formula  symmetry  case  theory  remark  result  experiment
NiTi$_2$  Fm$\bar{3}$m, cubic  (111) facet, 16.7 Å thick film  EAM (force field)  -  surface energy 1.25 J/m²  -
gamma titanium aluminide  -  (110) facet, 16.0 Å thick film  r2SCAN  -  calculated band gap 0.00 eV  bulk TiAl (phase not stated): band gap = 0 eV (metallic, no gap)
AgAl  R-3m  (11-20) surface, 10.4 Å film  PBE  -  density of states within about 0.2 eV of the Fermi level 0.400 states/eV per atom  -
Si$_2$CGe  R3m, rhombohedral  neutral Ge-on-C antisite (Ge$_\text{C}$), biaxial ε$_∥$ = +0.5%, (0001) plane in the ordered lattice's basis, cell size 28 atoms, μ$_i$ at pure-element values  PET-OMat-S (machine-learned potential)  -  formation energy -0.70 eV  -
Ga$_2$Al$_2$As$_3$Sb  R3m, rhombohedral  -  PET-MAD-S 1.6 (machine-learned potential)  -  shear modulus (Hill average) 36.91 GPa; Young's modulus (Hill average) 92.39 GPa; elastic constant C11 116.7 GPa; elastic constant C12 37.80 GPa; elastic constant C13 29.90 GPa; elastic constant C33 128.9 GPa  -
LaOs$_2$Si$_2$  I4/mmm, tetragonal  -  r2SCAN+rVV10  doubtful: it includes the strain energy of another functional's geometry  formation energy -0.77 eV per atom  -
TaMoS$_2$Te$_2$  P$\bar{6}$m2, hexagonal  neutral interstitial Cu atom (Cu$_\text{i}$), 24-site supercell  PBE  -  density of states within about 0.4 eV of the Fermi level 0.568 states/eV per atom  -
Sn4SeSO6  R3m  -  LDA  doubtful  hole mass (harmonic mean over directions) 1.548 m_e  -
tungsten dioxide  P6$_3$/mmc, hexagonal  2D sheet, 4-layer-thick film  rev-vdW-DF2  -  cleavage energy 0.32 J/m²  -
Al$_2$NP  R3m, rhombohedral  (11$\bar{2}$0) facet, 5.2 Å thick film  PBE+D3(BJ)  doubtful: it includes the strain energy of another functional's geometry  surface energy 1.11 J/m²  -
PbSnO$_2$  P4/nmm, tetragonal  2D sheet, 3-layer-thick film  HSE06@PBE  -  calculated smallest direct gap 2.348 eV  -
GaSe  -  sheet  SCAN  -  ionization potential 6.09 eV  -
Ba$_2$TiSnO$_6$  Fm$\bar{3}$m, cubic  Ga dopant on a Sn site (Ga$_\text{Sn}$), 1-in-4 replacement  r2SCAN  -  lattice constant a 8.106 Å; mean distance from the doped site to its 6 nearest neighbours 2.058 Å; change in volume per atom -0.943 %  -
Lu$_3$YO$_6$  Pm, monoclinic  -  SevenNet-l3i5+D3(BJ) (machine-learned potential)  -  shear modulus (Hill average) 47.01 GPa; Young's modulus (Hill average) 127.8 GPa; Poisson's ratio (Hill average) 0.359; longitudinal speed of sound in a polycrystal 4.807 km/s; transverse speed of sound in a polycrystal 2.254 km/s; elastic Debye temperature 323.5 K  -
Ge3Si3N8  P-6  neutral Si-on-Ge antisite, 42-atom cell  PBEsol  -  mean outward shift of the defect site's first shell of neighbours -0.083 Å; largest shift of a host atom 0.095 Å  -
MoPt$_3$SSe$_4$Te$_3$  Pm, monoclinic  -  rev-vdW-DF2  -  density 8.768 g/cm³; mean distance to the nearest neighbour 2.555 Å; lattice constant a 6.343 Å; lattice constant b 3.493 Å; lattice constant c 12.07 Å; β of the conventional cell 91.09 °  -
ordered Mg$_{0.5}$Zn$_{0.5}$O  P$\bar{4}$m2, tetragonal  Al dopant on a Mg site (Al$_\text{Mg}$), 1-in-8 replacement  optB88-vdW+U  -  calculated widest gap near the Fermi level 2.241 eV; calculated gap between filled and empty levels 0.000 eV  Mg0.5Zn0.5O (alloy): band gap = 4.5 eV (film, metastable solid solution)
LaScSi$_2$O$_7$  C2, monoclinic  -  PBEsol  doubtful: it includes the strain energy of another functional's geometry  formation energy -3.31 eV per atom  -
In$_3$Sn$_2$  C2/m, monoclinic  -  PET-OMAD-S (machine-learned potential)  doubtful: it relaxed to a cell whose proportions differ from the given one's by over 8%  lowest optical phonon at the zone centre (negative if imaginary) 28.16 cm⁻¹  -
w-boron nitride  -  (11$\bar{2}$0) facet, 7.6 Å thick film  PBE  doubtful: it includes the strain energy of another functional's geometry  surface energy 2.19 J/m²  -
Zr$_3$CN$_2$  I4/mmm, tetragonal  B dopant on a N site (B$_\text{N}$), 1-in-10 replacement  PBEsol  -  substitution energy 2.83 eV  -
SnPtS4  C2/m  sheet, 2 layers  LDA (VWN)  -  calculated band gap 0.91 eV  -
rucklidgeite (PbBi$_2$Te$_4$)  -  2D sheet, 2-layer-thick film  rev-vdW-DF2  -  ionization potential 5.21 eV  -
Hf$_4$C$_3$N  Pm$\bar{3}$m, cubic  -  LDA  -  density of states within about 0.4 eV of the Fermi level 0.176 states/eV per atom; energy of mixing from HfN and HfC in the Fm-3m structure -53.16 meV/atom  -
Nb$_4$C$_4$N  Cm, monoclinic  -  PBE  -  formation energy -0.28 eV per atom  -
MnZn  Pm$\bar{3}$m, cubic  (110) facet, 4.2 Å thick film  PET-OMat-S (machine-learned potential)  -  surface energy 1.34 J/m²  -
Li$_2$RhPtGa$_4$  R$\bar{3}$m, rhombohedral  (10$\bar{1}$0) facet, 6.3 Å thick film  r2SCAN  -  surface energy 1.15 J/m²  -
SbNbTe$_4$  Pmn2$_1$, orthorhombic  2D sheet, 2-layer-thick film  PBEsol  -  work function 4.43 eV  -
AgInCl4  C2/m  sheet, 1 layer  PW91  -  calculated smallest direct gap 1.977 eV  -
scandium aluminate  R3c, rhombohedral  (11$\bar{2}$0) facet, 10.2 Å thick film  PBE  -  surface energy 1.46 J/m²  -
ZrW2  Fd-3m  Sc substituting for Zr, 25% Sc  r2SCAN  -  density of states within about 0.4 eV of the Fermi level 0.551 states/eV per atom  -
HgZnSSe  Pmm2, orthorhombic  Cl dopant on a Se site (Cl$_\text{Se}$), 1-in-8 replacement  PET-OMat-S+D3(BJ) (machine-learned potential)  -  substitution energy -0.59 eV  -